First-principles data

YPd2AlGa2 (P-3m1) by hybrid DFT (HSE06) -> density of states within about 0.2 eV of the Fermi level 0.389 states/eV per atom
InB4N4P (R3m) by DFT (PBEsol) -> density of states within about 0.2 eV of the Fermi level 0.166 states/eV per atom
SnSi4C (Imm2), at 12 GPa by WC -> density of states within about 0.2 eV of the Fermi level 0.218 states/eV per atom
MnOsAl (P4/nmm), -2% [100] uniaxial strain by HLE17 -> density of states within about 0.2 eV of the Fermi level 0.971 states/eV per atom
Hg4S2SeTe (C2/m), lattice parameters set to Pb4S2SeTe values by hybrid DFT (HSE06) (remark: doubtful: a control may not isolate what it is meant to, or may not be quite as described) -> density of states within about 0.2 eV of the Fermi level 0.152 states/eV per atom
V3Mo3Si2 (R32) by DFT (PBEsol) -> density of states within about 0.2 eV of the Fermi level 0.411 states/eV per atom
Ti4WNi3 (P4/mmm) by DFT (r2SCAN) -> density of states within about 0.2 eV of the Fermi level 1.184 states/eV per atom
Sc3VN4 (Cmmm) by PBEsol+SOC -> density of states within about 0.2 eV of the Fermi level 0.396 states/eV per atom, largest spin moment on one atom 0.830 μB, largest orbital moment on one atom, in size 0.021 μB
V4CrNi (P4/mmm) by DFT (r2SCAN) -> density of states within about 0.2 eV of the Fermi level 1.187 states/eV per atom
AlLaSn (P63/mmc) by r²SCAN+SOC (remark: doubtful) -> density of states within about 0.2 eV of the Fermi level 0.226 states/eV per atom
Sr6AuN (C2/m) by r²SCAN+D3(BJ) -> density of states within about 0.2 eV of the Fermi level 0.696 states/eV per atom
AuCd-type MoPt, -1% [001] uniaxial strain by DFT (r2SCAN) -> density of states within about 0.2 eV of the Fermi level 0.677 states/eV per atom, mean Fermi velocity 3.922 10⁵ m/s, energy relative to the unstrained cell 2.168 meV/atom, uniaxial stress, positive in tension -4.327 GPa